Simulation summary

W2MoSi5Ge (P1)
functional: DFT (PBEsol)
remark: doubtful: it includes the strain energy of another functional's geometry
heat of formation: -0.36 eV/atom

HfPt3Se8 (P2/m), free-standing 2D crystal, 1-layer-thick film
functional: PBE+D3(BJ)
heat of formation: -0.45 eV/atom